{"compound": "BaPbHfZrO6", "space_group": "Cm", "method": "HSE06 hybrid DFT", "remark": "doubtful: the cell and its end members may not have kept one structure", "ΔH_mix relative to BaPbHf2O6 (Imm2) and BaPbZr2O6 (Imm2) [meV atom⁻¹]": -0.216}